{"compound": "free-standing (100) slab of antipolar orthorhombic (Pbca) Hf0.5Zr0.5O2 with 6 cation layers", "system": "indexing cell: 10.0 × 5.2 × 5.1 Å, cation order: alternating Hf/Zr planes, HCl coverage: 1 per 27 Å² cell on each face", "method": "r2SCAN+rVV10", "remark": "not checked against measurements; sensitive to the arrangement of H; the k-mesh can miss a band edge", "electron affinity measured from the bulk EC to the mean of the two surface vacuum levels [eV]": 3.89}